Calculated properties

With HSE, we obtain for Si on Ge's site in free-standing monolayer GeS (puckered) (remark: such sites, shapes and spins missed their lab check) a net spin moment (charge -2) of 0.0 μB, a distance from the Si atom to its nearest neighbour, S (charge -2) of 2.11 Å and a Bader charge of the Si atom (charge -2) of 1.71 e. Calculations on V_O near the a-HfO<sub>2</sub>/1L-WS<sub>2</sub> interface (6.1 Å into the amorphous HfO2 from interface 2, at a site bonded to 3 Hf) with HSE06+D3(BJ) (remark: one site in one model; one charge is only metastable; this method missed its lab check; includes rebonding) yield a vertical level above valence band of monolayer WS2 (charge 0 to +1) of 1.31 eV, a relaxation energy after the vertical transition (charge 0 to +1) of 1.32 eV and a mass-weighted displacement ΔQ between the charge states (+1/0) of 9.5 amu^½ Å. With rev-vdW-DF2, we obtain for the reaction SiH<sub>3</sub>N(CH<sub>3</sub>)<sub>2</sub>* → SiH<sub>2</sub>N(CH<sub>3</sub>)<sub>2</sub>* + H* on Si-terminated Mo<sub>3</sub>Si(110) precovered with 3.7 N(CH<sub>3</sub>)<sub>2</sub> per nm² (1.35 nm² cell) (remark: this method missed its lab check on clean surfaces' barriers; the layer rearranges into a higher form than its reference, and a lower one may exist; the search may have missed a lower arrangement of the layer) an activation barrier from the adsorbed reactant of 0.19 eV and an energy of the transition state less that on the clean surface, both relative to the gas of 1.02 eV. Calculations on the reaction of the OH⁻ anion with Ge(OH)F<sub>2</sub>–SiH<sub>3</sub> (model compound for SiGe) that cleaves the Ge–Si linkage in water (3 further explicit waters, etchant at 1 mol/L, associative path) with LC-ωPBE-D3(BJ)/SMD//B3LYP-D4 (remark: this method missed its lab check) yield a Gibbs energy of the reactant complex relative to the separated reactants (25 °C) of -3.7 kJ/mol, a Gibbs energy of the first transition state relative to the separated reactants (Ge-O forms and H transfer, 25 °C) of 16.7 kJ/mol, a Gibbs energy of the intermediate relative to the separated reactants (adduct, 25 °C) of -48.6 kJ/mol, a Gibbs energy of the second transition state relative to the separated reactants (Ge-Si breaks and H transfer, 25 °C) of 110.4 kJ/mol and a Gibbs energy of the product complex relative to the separated reactants (25 °C) of -77.1 kJ/mol. Calculations on Zn-site-doped ZnO (P63mc, [As]/([As]+[Zn]) = 6.25%, N_As = 2.6×10²¹ cm⁻³) (periodic array of neutral dopants, at the undoped r2SCAN lattice, site symmetry m, no spin-orbit coupling) with HSE06 on r2SCAN geometries (remark: this method missed its lab check) yield an optical effective mass along c (undoped host with as many electrons in rigid bands) of 0.538 m_e and an optical effective mass perpendicular to c (undoped host with as many electrons in rigid bands) of 0.557 m_e. Calculations on a Ga atom (bonded to 4 O; 3.19 Å from the defect) at an O vacancy (charge +2; the missing O was bonded to 3 Ga; nearest metals Ga at 1.9 Å, Ga at 1.9 Å, Ga at 2.1 Å, Ga at 3.2 Å and Zn at 3.5 Å) in gallium zinc oxide (amorphous, 2 Ga per 1 Zn) with r²SCAN (remark: not checked against measurements; a learned potential made the glass; includes a lasting rearrangement of the glass; without the cell's charged background, about 0.2 eV higher per unit of positive charge; with the core hole its sign may differ) yield an initial-state Ga 1s binding-energy shift (relative to its element's mean in the defect-free film) of 0.45 eV and an initial-state Ga 1s binding-energy shift (relative to the same atom without the defect) of 0.32 eV. With RPBE//rev-vdW-DF2, we obtain for the reaction Pt(CH3)3(Cp)* → Pt(cyclo[CCHCHCHCH])(CH3)3* + H* on Si-terminated PtSi(011) (axes b < a < c) precovered with 5.7 I per nm² (1.58 nm² cell) (remark: the surface itself rearranges; the layer rearranges into a higher form than its reference, and a lower one may exist; the reactant is unbound in this method, so this means little) an activation barrier from the adsorbed reactant of 3.40 eV. Calculations on a Zn atom (bonded to 4 O; 3.93 Å from the defect) at an O vacancy holding one H (charge -1; as H on metal; the missing O was bonded to 4 Zn; nearest metals Zn at 1.7 Å, Zn at 1.8 Å, Zn at 1.9 Å, Zn at 2.1 Å and Zn at 3.2 Å) in indium zinc oxide (amorphous, 1 In per 5 Zn) with r²SCAN (remark: such values missed their lab check; a learned potential made the glass; it may ionize in a larger cell; metals trap two of the electrons, and in HSE06 such forms are almost never as stable as charge +1) yield a quadrupole coupling C_Q of ⁶⁷Zn of 12.5 MHz and a field-gradient asymmetry η of 0.44. Calculations on the reaction Zr(OH)<sub>3</sub>-OZr(OH)<sub>3</sub> + CH3COOH (aq, Zr-O cleavage, ZrO<sub>2</sub> cluster model) (3 further explicit waters, etchant at 1 mol/L, a path on which the metal first binds the new group) with LC-ωPBE-D3(BJ)/SMD//B3LYP-D4 (remark: this method missed its lab check; in ωB97M-V/SMD it lies below a neighboring minimum, so is no barrier from that side; includes the metal's uptake of water; the metal may hold too few waters; forms with a further bridge, which can be much lower, were left out) yield a Gibbs energy of the second transition state relative to the separated reactants (H transfer, 25 °C) of -87.3 kJ/mol. With binary-encounter-Bethe (BEB) theory on G0W0 levels//ωB97X-D3(BJ), we obtain for gaseous NbF5(py) (name: pentafluoro(pyridine)niobium) (remark: not checked against measurements) a peak total electron-impact ionization cross section of 21.9 Å² and an electron energy at the peak of the ionization cross section of 96 eV. With LDA, we obtain for antipolar orthorhombic (Pbca) Hf0.5Zr0.5O2 with Zn on 6.25% of the cation sites and W on 6.25% of the cation sites (stress-free, one quasi-random Hf14Zr14Zn2W2O64 cell) (remark: not checked against measurements) an energy relative to the polar Pca21 phase of -9.1 meV per formula unit. Calculations on the P<sub>Si</sub>–F<sub>O</sub> center in zircon (ZrSiO<sub>4</sub>) (charge +1, spin 1/2, about Cs symmetry, nucleus: F with 2 Zr at 2.09 to 2.23 Å and 1 O at 2.40 Å, part of the defect, 2.65 Å from the atom with the most spin) with r2SCAN on HSE06 geometries (remark: this charge is never the stable one) yield a net spin on the atom (in its Voronoi cell) of 0.001 electrons. Calculations on SiH2I2 adsorbed on Si-terminated Mo5Si3(110) with optB88-vdW//rev-vdW-DF2 (remark: the same calculation in rev-vdW-DF2 missed its lab check; some starts fell apart, so it may be short-lived) yield an adsorption energy (negative if bound) of -1.99 eV and a formation energy (against HI(g), SiH4(g) and H2(g)) of -3.35 eV. With r²SCAN, we obtain for a Ti<sub>i</sub> center in Ga<sub>7</sub>AlAs<sub>8</sub> (F-43m, #216) (an ordered alloy) (remark: the spin is unsure; a lower state may be missing) a unpaired electrons (charge +2) of 2, a unpaired electrons (charge +1) of 3, a local moment on the Ti atom (charge +2, in its PAW sphere) of 1.41 μB and a local moment on the Ti atom (charge +1, in its PAW sphere) of 1.77 μB. With r²SCAN, we obtain for Zn<sub>2</sub>SnO<sub>4</sub> (P<sub>4122</sub>) with 25% of the Sn sites occupied by Sb (3.1×10²¹ cm⁻³) (periodic array of neutral dopants, at the undoped r2SCAN lattice, no spin-orbit coupling) (remark: the same calculation in HSE06 missed its lab check) a calculated change in the band gap (undoped host with as many electrons in jellium) of -0.042 eV, a rise of the absorption edge (undoped host with as many electrons in jellium) of 1.892 eV, an optical effective mass (undoped host with as many electrons in jellium) of 0.585 m_e and a unscreened plasma energy (undoped host with as many electrons in jellium) of 2.70 eV. With r2SCAN ΔSCF on r2SCAN+rVV10 geometries, we obtain for a C atom (in a molecule with no bond to the surface; bonded to O and Ru; one of 3 alike) of intact adsorbed tricarbonyl(2,3-dimethylbutadiene)ruthenium on a-Al<sub>2</sub>O<sub>3</sub> (7.2 OH/nm²) (coverage 0.90 per nm²) (remark: its lab check passed, but had no case like this; one small patch, and a learned potential made the glass; the surface is metastable, as it has a lower form) a core-level C 1s binding energy (from the vacuum level of the adsorbate-free surface, calibrated to one measured line) of 292.84 eV. Calculations on a Rh<sub>Ga</sub> center in wurtzite GaN (charge +2) with r²SCAN (remark: such values missed their lab check) yield an initial-state N 1s binding-energy shift from the perfect crystal (mean over 3 atoms 1.9 Å from the defect's centre) of 2.14 eV, an initial-state N 1s binding-energy shift from the perfect crystal (one atom 2.0 Å from the defect's centre) of 2.05 eV and an initial-state N 1s binding-energy shift from the perfect crystal (one atom 3.2 Å from the defect's centre) of 0.87 eV. With r2SCAN+rVV10 on rescaled r2SCAN geometries, we obtain for I interstitial migration in TiSi<sub>2</sub> (Cmcm, #63) (at rest I takes a site of Si and pushes that atom out) (remark: not checked against measurements; the lowest interstitial has a host atom off its site, which may take a high barrier to reach; the small cell strains the interstitial, raising its energy; the small cell strains the saddle, raising its energy; a lower path may have been missed; reaching this path from the most stable site may cost more) a migration barrier for diffusion within the (010) plane (without zero-point energy) of 2.39 eV and a migration barrier for diffusion within the (010) plane (with zero-point energy from r2SCAN) of 2.38 eV. Calculations on a surface S atom (bonded to H and Zn; accepting an H bond from O, donating an H bond to S; 0.1 Å above the adsorbate-free surface's top heavy atom) beside reacted O3 (split into HO2 (with H from the slab, on S) and HOS (with SH from the slab, on Zn)) on cubic (zinc-blende) ZnS(110) with a 1:1 H<sub>2</sub>S:top-layer Zn ratio, one third of the H<sub>2</sub>S split to SH + H (coverage 0.82 per nm²) with r2SCAN ΔSCF on r2SCAN+rVV10 geometries (remark: its lab check passed, but had no case like this; the surface is metastable, as it has a lower form; other products may be lower) yield a core-level S 2p3/2 binding energy (from the vacuum level of the adsorbate-free surface, calibrated to one measured line) of 166.40 eV, a core-level S 2p3/2 binding-energy shift (relative to the substrate's own line) of 0.03 eV, an initial-state part of the S 2p3/2 shift (relative to the substrate's own line) of -0.76 eV and a final-state (screening) part of the S 2p3/2 shift (relative to the substrate's own line) of 0.79 eV. With r2SCAN+rVV10, we obtain for (Ba, Ta) co-doped monoclinic ZrO<sub>2</sub> (P21/c) with 6.25% Ba and 12.5% Ta on the cation sites (stress-free, one quasi-random Zr26Ta4Ba2O64 cell) (remark: not checked against measurements) a Hill bulk modulus of 140 GPa and a Hill shear modulus of 74 GPa. Calculations on an In atom (bonded to 6 O; to 5 O without the defect; 2.92 Å from the defect) at interstitial H (charge +1; as a hydroxyl; nearest metals Zn at 2.3 Å, Zn at 2.4 Å, In at 2.7 Å, Zn at 2.9 Å and In at 2.9 Å) in amorphous In-Zn oxide (In:Zn = 2:1) with r²SCAN (remark: not checked against measurements; a learned potential made the glass; without the cell's charged background, about 0.2 eV higher per unit of positive charge; with the core hole its sign may differ) yield an initial-state In 1s binding-energy shift (relative to its element's mean in the defect-free film) of 0.21 eV and an initial-state In 1s binding-energy shift (relative to the same atom without the defect) of -0.10 eV. With HSE, we obtain for vanadium on the La site in hexagonal La<sub>2</sub>O<sub>3</sub> (charge +1, spin 1/2, about Cs symmetry, nucleus: O with 1 V at 1.86 Å and 3 La at 2.56 to 2.62 Å, 1.86 Å from the atom with the most spin) an isotropic ¹⁷O hyperfine coupling a of -0.50 MHz, an axial ¹⁷O hyperfine coupling b (A∥ = a + 2b) of -9.42 MHz, a quadrupole coupling eQVzz/h of ¹⁷O of -1.81 MHz, a field-gradient asymmetry η of 0.88, a net spin on the atom (in its Voronoi cell) of 0.042 electrons and a net p spin on the atom (in its PAW sphere) of 0.024 electrons. Calculations on Zn(C2H5)2 adsorbed on Mo(110) precovered with 5.3 Br per nm² (1.12 nm² cell) with optB88-vdW//rev-vdW-DF2 (remark: the same calculation in rev-vdW-DF2 missed its lab check on clean surfaces; the layer rearranges into a higher form than its reference, and a lower one may exist; an adsorbed state may be short-lived; it may split as it lands) yield a change in adsorption energy from the clean surface (positive if weaker) of 0.50 eV. With HSE, we obtain for near-interfacial V_O in an amorphous ZrO<sub>2</sub>/Al<sub>2</sub>O<sub>3</sub> bilayer, both layers amorphous (5.2 Å into the amorphous Al2O3 from interface 1) (remark: one site in one model; shallow levels aren't counted; a nearby site is lower; a lower state of another sort isn't counted; a lower structure may be missing) a stable charge with the Fermi level at the VBM of amorphous ZrO2 of 2 e and a stable charge with the Fermi level at the CBM of amorphous ZrO2 of 0.00 e.